First-principles data

We ran r2SCAN+rVV10 on perovskite SrTiO3 with 1 Hf for Ti in 4 formula units ((001) film at -3% biaxial strain, space group P4) (remark: not checked against measurements; for one orientation of the dopants) and found that its CN_eff(Hf) is 5.9, its greatest distance of any Hf atom from its ideal site is 0.04 Å, its average distance from Ti to its bonded neighbors is 1.926 Å, its shortest Ti bond length is 1.846 Å, its CN_eff(Ti) is 5.6 and its greatest distance of any Ti atom from its ideal site is 0.17 Å.
We ran r2SCAN+rVV10 on one In atom on a free-standing pristine SnS2 monolayer with the octahedral 1T structure (remark: this method missed its lab check) and found that its binding energy at the most stable site, relative to the free atom (positive = bound) is 2.49 eV and its energy at the most stable site relative to bulk In is 0.15 eV.
When the etch step (*O)3ZrF + HCl(g) → (*O)2ZrClF···*OH (HCl adding across the Zr-O back bond; Zr in place of the reacting Si atom) on hydroxylated (101) face of α-cristobalite (SiO2) bearing 4.9 Q³ silanols per nm² (supercell cross-section 1.63 nm²) is calculated with transition-state theory on HSE06-D3(BJ)//r2SCAN+rVV10 (remark: r2SCAN+rVV10 missed its lab check on barriers; a lower adsorbed state, with the proton already passed, may exist), the log10 of the forward rate constant (s⁻¹) at 25 °C, starting from the adsorbed reactant is 8.3, the log10 of the forward rate constant (s⁻¹) at 250 °C, starting from the adsorbed reactant is 9.9 and the log10 of the forward rate constant (s⁻¹) at 600 °C, starting from the adsorbed reactant is 10.7.
We ran PBE0-D3(BJ)//ωB97X-D3(BJ) on the gas-phase dissociation Ta(O)H(OiPr)2 → Ta(O)H(OiPr) + OiPr (remark: not checked against measurements) and found that its D_0 is 5.28 eV.